At the r²SCAN+rVV10 level, a neutral Ge atom on C's site in clean diamond(001)-2×1 (A = 1.01 nm² per surface cell) shows a mean length of the Ge atom's bonds to the host (in the fourth atomic layer (between the dimer rows)) of 1.81 Å, a mean length of the Ge atom's bonds to the host (in the fourth atomic layer (under a dimer row)) of 1.75 Å, a mean length of the Ge atom's bonds to the host (in the sixth atomic layer) of 1.77 Å and a mean length of the Ge atom's bonds to the host (in the ninth atomic layer) of 1.77 Å.